Formula, Space group, System, Theory, Remark, Result
amorphous In-Ga-Zn-O (In:Ga:Zn = 3:1:2), -, "Ga atom (bonded to 4 O; 3.76 Å from the defect) at two interstitial H from a split H2 (charge 0; as one H on metal and a hydroxyl; the metals nearest to either H are Zn at 1.6 Å, Zn at 1.9 Å, Ga at 2.3 Å, Zn at 2.5 Å and In at 2.7 Å)", LAK on r2SCAN geometries, such values missed their lab check; a learned potential made the glass; includes a lasting rearrangement of the glass, C_Q(⁷¹Ga) -15.2 MHz
clean m-HfO2(-111), -, "surface Hf atom (bonded to 6 O, and to C of the adsorbate; 1.3 Å below the adsorbate-free surface's top heavy atom) beside intact adsorbed hexafluorobutadiene, coverage 0.76 per nm²", r2SCAN+rVV10, "at best metastable, as a reacted form is lower", shortest Hf-O bond distance 2.05 Å; maximum bond distance r_max(Hf–O) 2.24 Å; distance from surface Hf to the bonded C atom of the adsorbate 2.39 Å
Mo3Si, "Pm-3n, no. 223", "vacancy-mediated Rh diffusion, on Mo's site, paired with a vacancy of Mo", r2SCAN, -, Bader charge on Rh at the saddle point -0.76 e; magnetic moment of Rh at the transition state 0 μ_B; relaxation volume at the saddle point -3.4 Å³; d_min(Rh-Si) at the TS 2.47 Å; d_min(Rh-Mo) at the TS 2.55 Å
W substituting for Al at the Σ9 (221)[1-10] symmetric tilt grain boundary in CsCl-type NiAl, -, 1.35 solute atoms per nm², PBEsol + Landauer transport, the same calculation in r2SCAN missed its lab check on pure metals' clean boundaries; a lower structure may exist; may not be converged, solute contribution to the specific grain boundary resistance 0.1 fΩ m²; resistance-area product 1.16 fΩ m²; average electron reflection coefficient 55.4 %; specific Landauer conductance (per unit area) 0.4754 ×10¹⁵ S/m²
anatase-type TiO2 with Ti-site co-doping by 2 Zn and 4 Sb per 12 formula units, -, "lowest arrangement found, stress-free, space group Cc, the ideal anatase cell's axes a ≤ b", PBEsol on r2SCAN+rVV10 geometries, this method missed its lab check, optical dielectric constant ε_opt (E ∥ a) 5.18; electronic dielectric constant ε∞ along b 5.21; ε∞ along c 5.07
a-AlOF, -, "ligand transfer F* + Ga(NMe2)3 → NMe2* + GaF(NMe2)2, which hands NMe2 to a top Al atom (originally bonded to 4 F and 2 O), 1.39 nm² cell", r2SCAN+rVV10, not checked against measurements; one site of one small amorphous model; the starting site has a lower form, "adsorption energy E_ads prior to reaction, with negative values for exothermic adsorption -3.47 eV; reaction energy from the separated reactants to the separated products 0.02 eV; ΔE_rxn (separated reactants → adsorbed products, before desorption) -2.10 eV; desorption energy of the gaseous reaction product 2.12 eV"
amorphous In-Ga-Zn-O (In:Ga:Zn = 10:1:1), -, "O atom (of a hydroxyl; neighbours In at 2.17 Å (which has 6 O), Ga at 2.28 Å (6 O), In at 2.35 Å (5 O); H at 0.979 Å; 0.98 Å from the defect) at interstitial H (charge -1; as a hydroxyl; nearest metals In at 2.5 Å, In at 2.7 Å, In at 2.8 Å, Ga at 2.8 Å and Ga at 2.9 Å)", r2SCAN ΔSCF, "a learned potential made the glass; it may ionize in a larger cell; metals trap two of the electrons, and in HSE06 such forms are almost never as stable as charge +1; without the cell's charged background, about 0.2 eV higher per unit of positive charge", O 1s XPS binding energy shift vs. the mean over O atoms in the defect-free film 0.98 eV
gaseous Al(OH)(Me-amd)2, -, "name: bis(N,N'-dimethylacetamidinato)(hydroxo)aluminium", binary-encounter-Bethe (BEB) theory on Hartree-Fock orbitals with an ωB97M-V threshold, not checked against measurements, electron kinetic energy at the ionisation cross-section peak (E_peak) 78 eV
Ti(C6H6)2/SiH4/H2 thermal ALD of TiSi2 on Si-terminated C49-TiSi2(021) (a < c < b setting), -, "doses: 10 Pa for 2 s then 100 Pa for 10 s then 100 Pa for 10 s, with 5 s purges", a mean-field microkinetic model on rev-vdW-DF2 (worse than guessing on published processes), "this model missed its lab check; growth from the precursor alone may be false; the model has no sink for the precursor's carbon, so any that stays limits growth; no growth of TiSi2, with solid SiC favoured; that may be false, as this functional puts deposition too far uphill; the lack of growth may be false, as a ligand can't leave in the model", net Si GPC at 100 °C 0.00 atoms/nm²; net Ti GPC at 100 °C 0.00 atoms/nm²; net Si GPC at 200 °C 0.00 atoms/nm²; net Ti GPC at 200 °C 0.00 atoms/nm²; net Si GPC at 300 °C 0.00 atoms/nm²; net Ti GPC at 300 °C 0.00 atoms/nm²
ordered Hf0.5Zr0.5O2, "Pc, no. 7", "complex of an Al substitutional on Zr and a La substitutional on Zr, an ordered alloy, in its lowest form at each charge", HSE06, not checked against measurements, "lowest principal value of the elastic dipole tensor for q = -2, EF = E_VBM (positive = expansive) 2.5 eV; elastic dipole P_mid (intermediate eigenvalue, positive for outward expansion of the crystal), charge -2, EF = VBM 13.1 eV; P_max(q = -2, EF = E_VBM), largest eigenvalue of the elastic dipole tensor (positive = expansion) 23.5 eV"
fcc Cu Σ19(331)[1-10] STGB containing a solute Ni atom, -, "substituting for Cu 2.3 Å from the boundary plane, one solute atom per 1.11 nm²", r2SCAN, this method missed its lab check, energy of the segregated solute minus that of the solute on a substitutional site in bulk Cu 0.09 eV
amorphous GeS2, -, "one HF molecule, at one cell's bottleneck, centred 2.38 Å from the nearest atom of the undisturbed glass, closest contact H to S 2.01 Å, at the transition state", r2SCAN+rVV10, a learned potential made the glass, sum of the net Bader charges of the molecule's atoms -0.08 e; intramolecular bond distance 0.966 Å; max. atomic displ. (host atoms) 0.78 Å; host strain energy 0.29 eV
gaseous NbF5(NHMe2), -, name: (dimethylamine)pentafluoroniobium, r2SCAN-D4//ωB97X-D3(BJ), not checked against measurements; an electronic state is unsure, E(neutral) − E(anion) with both at the neutral equilibrium geometry 0.53 eV
aqueous cleavage of the Si-O bond of Si(OH)2-O in the ring Si(OH)2O(SiH2O)4 (a cluster model of SiO2) by two HF, -, "3 further explicit waters, etchant at 1 mol/L, its parts already together, associative path", ωB97M-V/SMD//B3LYP-D4, this method missed its lab check; a structure keeps a stray imaginary mode, electronic energy of the third saddle point (Si-O breaking) relative to the separated-reactant limit -28.7 kJ mol⁻¹
CO2 on the bare palladium (111) surface, -, "coverage 0.95 per nm², intact", r2SCAN+rVV10, -, distortion energy of the surface on adsorption 0.00 eV; E_def(adsorbate) 0.00 eV; interaction energy between the deformed adsorbate and the deformed surface -0.29 eV; change in nonlocal dispersion energy on adsorption -0.17 eV; adsorption ΔZPE 0.00 eV; ω_max of the adsorbate (harmonic) 2376 1/cm
reaction TiCp2* → Ti(cyclo[CCHCHCHCH])(Cp)* + H* on Si-terminated TiSi(210) (axes b < c < a), -, -, harmonic transition-state theory on rev-vdW-DF2, this method missed its lab check on barriers; the surface itself rearranges, "200 °C forward rate constant, log10(k/s⁻¹) 8.5; 300 °C forward rate constant, log10(k/s⁻¹) 9.5; 400 °C forward rate constant, log10(k/s⁻¹) 10.2"
CoAl, Pm-3m, "randomly placed Al atoms on Co sites, 6.1 per 100 lattice sites, or 12% of the Co sites, begun with parallel moments", PBEsol, -, N(EF) 0.53 states/(eV atom)
PdSi, "Pnma, no. 62", "unsupported (010) film with a thickness of 1.21 nm, made, 7 atomic layers", r2SCAN, this method missed its lab check on elements' work functions, workfunction ϕ 4.71 eV
amorphous In-Ga oxide (In:Ga = 2:1), -, "In atom (neighbours O at 2.09, 2.11, 2.15, 2.16, 2.24 and 2.34 Å; nearest metal Ga at 3.10 Å), defect-free, quenched sample 5", r2SCAN ΔSCF, not checked against measurements; a learned potential made the glass, In 3d XPS binding energy shift vs. the mean over In atoms in the defect-free film -0.30 eV
Ta2N, P-31m, "Fe migration by the vacancy mechanism, on Ta's site, paired with a vacancy of Ta", r2SCAN, not checked against measurements, "Eb(solute–vacancy), with Eb > 0 for attraction 0.23 eV"
zinc-blende GaAs, F-43m, "Mn on Ga's site, charge 0, spin 2, about C3v symmetry, nucleus: Mn with 4 As at 2.50 to 2.52 Å, part of the defect and with the most spin", HSE06, "transition-metal guests' couplings missed their lab check; the orbital term is left out, and may be large", isotropic ⁵⁵Mn HFC a_iso -75.8 MHz; dipolar part T of the ⁵⁵Mn hyperfine interaction (A∥ = a_iso + 2T) -4.28 MHz
RhSi, "Pnma, no. 62", "Na dissolved, rich limits set by the pure elements or spontaneous vacancies, ignoring other compounds", r2SCAN, this method missed its lab check; this route is in doubt, "equilibrium activation energy Q for diffusion via Si vacancies in the Rh-rich limit, measured from its lowest-energy site 2.02 eV; equilibrium activation energy for diffusion by the Si vacancy mechanism, relative to its most stable site (Si-rich limit) 5.02 eV"
NO adsorbed on an α-cristobalite SiO2(101) slab carrying 4.9 Si-CH3 per nm², -, "coverage 0.61 per nm², intact", rev-vdW-DF2//r2SCAN+rVV10, "not checked against measurements; at best metastable, as a reacted form is lower in r2SCAN+rVV10", ΔE_ads (negative means binding) -0.14 eV
solid tungsten formation via WBr5(g) + 5/4 N2H4(g) → W(s) + 5/4 N2(g) + 5 HBr(g), -, -, rev-vdW-DF2, "this method missed its lab check, putting depositions too far uphill", E_elec(products) − E_elec(reactants) 0.65 eV; Gibbs free energy of reaction at 200 °C and 1 bar partial pressure of each gas -2.55 eV; Gibbs free energy of reaction at 300 °C and 1 bar partial pressure of each gas -3.08 eV; Gibbs free energy of reaction at 400 °C and 1 bar partial pressure of each gas -3.61 eV